Simulation summary

Task: estimate the r2SCAN+rVV10 result for the reaction CH3O3S* → CH3O2S* + O* at a full inhibitor layer of methanesulfonic acid (bound by MeSO3H → CH3SO3* + ½ H2; 5.4 per nm²) on bare Cu(111) surface (simulation cell cross-section 1.48 nm²) (remark: other bonds change too).
Answer: S–O separation at the saddle point for the bond that breaks 1.99 Å, lower bound on ν_imag of the transition state 460 cm^-1 and ZPE correction to the barrier -0.08 eV